Computed values

We ran TASK on vacant O site near the boundary between non-crystalline SiO2 and non-crystalline InGaZnO4 (4.2 Å into the amorphous InGaZnO4 from interface 1, at a site bonded to 1 Ga + 2 In) (remark: one site in one model; shallow levels aren't counted; a nearby site is lower; a lower state of another sort isn't counted; a lower structure may be missing) and found that its preferred charge state for a Fermi level at the valence band top of amorphous InGaZnO4 is 2 e and its equilibrium defect charge in the n-type limit, EF = EC of amorphous InGaZnO4 is 0.00 e.